Computed values

When tetragonal CuCd2AlS4 (copper cadmium aluminum sulfide) (No. 82) (with the lattice vectors of CuHg2AlS4) is calculated with HSE06, the lowest optical phonon at the zone centre (negative if imaginary) is 65.69 cm⁻¹.
When tetragonal CaNi2Sn2O7 (calcium nickel tin oxide) (No. 139) is calculated with SevenNet-0 (machine-learned potential) (remark: not the ground state), the lowest optical phonon at the zone centre (negative if imaginary) is -133.7 cm⁻¹.
When orthorhombic intermetallic TaPt (No. 38) is calculated with PBEsol, the lowest optical phonon at the zone centre (negative if imaginary) is 59.76 cm⁻¹.
When AsTe3 (P4/mmm) is calculated with N12, the lowest optical phonon at the zone centre (negative if imaginary) is -57.27 cm⁻¹.
When cubic intermetallic TaNi5 (No. 216) (under uniaxial strain of +2.4% in the [111] direction, other dimensions fixed) is calculated with PBEsol, the lowest optical phonon at the zone centre (negative if imaginary) is 91.78 cm⁻¹.
We ran PBEsol on Au2CrO2 (P-3m1) (-0.5% biaxial strain in the (0001) plane) and found that its lowest optical phonon at the zone centre (negative if imaginary) is 24.07 cm⁻¹.
When Mg4ZnO5 (I4/m) is calculated with PBEsol, the lowest optical phonon at the zone centre (negative if imaginary) is 195.5 cm⁻¹, the mean electronic relative permittivity is 3.540, the mean lattice thermal conductivity at 300 K is 17.48 W/(m K), the lattice thermal conductivity across the c axis at 300 K is 17.22 W/(m K), the lattice thermal conductivity along the c axis at 300 K is 17.98 W/(m K) and the mean lattice thermal conductivity at 300 K with a single isotope of each element is 18.03 W/(m K).
We ran HSE06 on hexagonal YCo3B2 (yttrium cobalt boride) (No. 191) (at 20 GPa) and found that its lowest optical phonon at the zone centre (negative if imaginary) is 186.4 cm⁻¹.
When trigonal Cd4SSe2Te (No. 156) is calculated with PBEsol, the lowest optical phonon at the zone centre (negative if imaginary) is 23.79 cm⁻¹, the mean lattice thermal conductivity at 300 K is 4.054 W/(m K), the lattice thermal conductivity across the c axis at 300 K is 4.303 W/(m K) and the mean lattice thermal conductivity at 300 K with a single isotope of each element is 4.113 W/(m K).
When wurtzite BeS (No. 186) ((11-20) in-plane biaxial strain of +1.5%) is calculated with r²SCAN, the lowest optical phonon at the zone centre (negative if imaginary) is 166.0 cm⁻¹.
When tetragonal Ba4GeP (No. 123) (shear strain of +5.4% between the [110] and [001] directions) is calculated with HISS, the lowest optical phonon at the zone centre (negative if imaginary) is 33.81 cm⁻¹.
When ilmenite ZnSnO3 (uniaxial strain ∥ [0001]: +3.6%) is calculated with HISS, the lowest optical phonon at the zone centre (negative if imaginary) is 106.2 cm⁻¹.
We ran PET-OMat-S+D3(BJ) (machine-learned potential) on RbLiSnCl6 (P312) and found that its lowest optical phonon at the zone centre (negative if imaginary) is 47.79 cm⁻¹.
When hexagonal TiS (titanium sulfide) (No. 194) (shear strain of +4.5% between the [11-20] and [1-100] directions) is calculated with PET-OMat-S (machine-learned potential), the lowest optical phonon at the zone centre (negative if imaginary) is 221.5 cm⁻¹.
When B19 TiPd (No. 51) ((100) in-plane biaxial strain of +2.4%) is calculated with LDA, the lowest optical phonon at the zone centre (negative if imaginary) is 68.27 cm⁻¹.
We ran PET-OMat-S (machine-learned potential) on tetragonal LaRu2Si2N (No. 139) (uniaxial strain ∥ [110]: -1.5%) and found that its lowest optical phonon at the zone centre (negative if imaginary) is 74.11 cm⁻¹.
We ran EAM (force field) on monoclinic intermetallic TaMo5 (No. 10) (uniaxial strain ∥ [100]: +2%) and found that its lowest optical phonon at the zone centre (negative if imaginary) is 137.3 cm⁻¹.
When rhombohedral Ti2SiC (No. 160) is calculated with PET-OMat-S (machine-learned potential), the lowest optical phonon at the zone centre (negative if imaginary) is 188.9 cm⁻¹.
We ran PBEsol on Sr2Au4ZnAgAl4 (C2/m) and found that its lowest optical phonon at the zone centre (negative if imaginary) is 43.97 cm⁻¹.
When Y3AuAg2 (P-3m1) is calculated with PBEsol, the lowest optical phonon at the zone centre (negative if imaginary) is 44.20 cm⁻¹, the resistivity from phonons at 300 K (in the basal plane) is 25.05 μΩ cm, the resistivity from phonons at 300 K (along c) is 25.71 μΩ cm, the electron-phonon coupling constant λ is 0.407 and the electrons' mean free path at 300 K is 5.531 nm.
When monoclinic Ga3AlBi3As (gallium aluminum bismuth arsenide) (No. 6) (with the lattice vectors of Ga3AlSb3As) is calculated with r²SCAN, the lowest optical phonon at the zone centre (negative if imaginary) is 19.56 cm⁻¹.
When tetragonal BeGaAlSe4 (beryllium gallium aluminum selenide) (No. 82) ((001) plane strained biaxially by +1.6%, remaining dimensions unchanged) is calculated with HSE06, the lowest optical phonon at the zone centre (negative if imaginary) is 95.75 cm⁻¹.
When tetragonal ordered SrS0.5Te0.5 (No. 123) (with the lattice vectors of Ba2STe) is calculated with SG4, the lowest optical phonon at the zone centre (negative if imaginary) is -54.37 cm⁻¹.
We ran r2SCAN+D4 on Ag2H6N2IBr (Pm) and found that its lowest optical phonon at the zone centre (negative if imaginary) is 30.91 cm⁻¹, its mean electronic relative permittivity is 3.736 and its long-wavelength refractive index (mean over directions) is 1.933.